First-principles data

trigonal MgSb₄Te₇ [P3̄m1] by r²SCAN+rVV10 → K_0 33 GPa